Computed values

1. O vacancy near the Al<sub>2</sub>O<sub>3</sub>/Ga-terminated GaAs(001) interface, 0.1 Å into the amorphous Al2O3 from interface 2, the lower cation-terminated (001) face of GaAs against Al2O3, at a site bonded to 1 Al + 2 Ga: HISS (remark: one site in one model; the same calculation in HSE06 missed its lab check) defect effective U parameter centered on charge state 0 2.19 eV, defect effective U parameter centered on charge state -1 -0.26 eV
2. an N vacancy near the interface of amorphous Al2O3 on amorphous Si3N4, 4.1 Å into the amorphous Si3N4 from interface 2, at a site bonded to 2 Si: r²SCAN (remark: one site in one model; its rebonding leaves an atom further out short of a bond; the same calculation in HSE06 missed its lab check) defect effective U parameter centered on charge state +1 2.52 eV
3. gallium vacancy near the interface of Al<sub>2</sub>SiO<sub>5</sub> with the (0001) surface of GaN, 0.8 Å into the GaN from interface 1, the Ga face, (0001), of GaN against Al2SiO5, at a site bonded to 3 N + 1 O: r²SCAN (remark: one site in one model; a broken-symmetry spin state; the same calculation in HSE06 missed its lab check) defect effective U parameter centered on charge state 0 0.21 eV, defect effective U parameter centered on charge state -1 0.68 eV
4. vacancy on a W site near the interface of amorphous HfO<sub>2</sub> on monolayer WSe<sub>2</sub>, 3.2 Å into the monolayer WSe2 from interface 2, at a site bonded to 6 Se: TASK (remark: one site in one model; the carrier is trapped on other atoms nearby; a broken-symmetry spin state; the same calculation in HSE06 missed its lab check) defect effective U parameter centered on charge state -1 0.51 eV
5. N_O defect near the interface between amorphous Al<sub>2</sub>O<sub>3</sub> and the amorphous InGa<sub>3</sub>Zn<sub>2</sub>O<sub>8</sub> beneath it, 6.3 Å into the amorphous InGa3Zn2O8 from interface 1, at a site bonded to 1 Ga + 2 In + 1 Zn: r²SCAN (remark: one site in one model; includes a wider rearrangement of the stack; a lower state of another sort isn't counted; not converged with the cell's size; an unsure charge correction; the same calculation in HSE06 missed its lab check) defect effective U parameter centered on charge state +4 0.11 eV
6. interstitial oxygen close to the interface between HfO<sub>2</sub> and GaN(0001), 1.0 Å into the amorphous HfO2 from interface 1, the Ga face, (0001), of GaN against HfO2, bonded to 2 Ga + 1 N at charge +2, bonded to 1 Ga + 2 Hf at charge -2: HSE06 (remark: one site in one model; the defect moves or rebonds away from this site; its depth differs with its charge; this method missed its lab check) defect effective U parameter centered on charge state +1 -0.18 eV
7. O vacancy in the near-interface region of the SiO<sub>2</sub>/4H-SiC stack with polar interfaces, model 3, 2.7 Å into the amorphous SiO2 from interface 1, the Si face, (0001), of 4H-SiC against SiO2, at a site bonded to 2 Si: HISS (remark: one site in one model; the same calculation in HSE06 missed its lab check) defect effective U parameter centered on charge state +1 -1.03 eV
8. Ga vacancy (V_Ga) near the heterojunction of pseudomorphic Al<sub>0.25</sub>Ga<sub>0.75</sub>N with GaN(0001), 1.6 Å into the GaN from interface 2, the N face, (000-1), of GaN against Al0.25Ga0.75N, at a site bonded to 4 N: HISS (remark: one site in one model; a broken-symmetry spin state; the same calculation in HSE06 missed its lab check) defect effective U parameter centered on charge state 0 0.13 eV
9. C at an interstitial site near the interface between (0001)-oriented 4H-SiC and its Al<sub>2</sub>O<sub>3</sub> overlayer, 1.1 Å into the amorphous Al2O3 from interface 1, the Si face, (0001), of 4H-SiC against Al2O3, bonded to 1 Al + 2 O at charge +2, bonded to 3 Al + 1 O at charge -2: r²SCAN (remark: one site in one model; includes a wider rearrangement of the stack; the same calculation in HSE06 missed its lab check) defect effective U parameter centered on charge state +1 0.58 eV
10. Ga in place of Si near the interface of amorphous SiO<sub>2</sub> atop amorphous InGaZnO<sub>4</sub> in model 2, 2.8 Å into the amorphous SiO2 from interface 1, at a site bonded to 4 O: TASK (remark: one site in one model; involves a charge at which the stack's own anions bond to each other; the same calculation in HSE06 missed its lab check) defect effective U parameter centered on charge state 0 0.10 eV
11. intact O<sub>2</sub> molecule in the interstitial space of amorphous In–Ga–Zn oxide (In/Ga/Zn = 3/1/1), at a site beside a void where it rests at charge 0 as a triplet O2 molecule, with O bonded to no metal, and O bonded to no metal: DD-PBE0 (remark: a learned potential made the glass; not checked against measurements, and a related check on crystals missed; one site in one model; includes a lasting rearrangement of the glass) effective Hubbard correlation energy U of the defect -0.32 eV
12. extra N atom at an interstitial site near the SiO<sub>2</sub>/Si<sub>3</sub>N<sub>4</sub> interface, 1.1 Å into the amorphous SiO2 from interface 2, bonded to 1 N + 1 Si at charge +1, bonded to 3 Si at charge -3: HSE06 (remark: one site in one model; its depth differs with its charge; this method missed its lab check) defect effective U parameter centered on charge state 0 -0.27 eV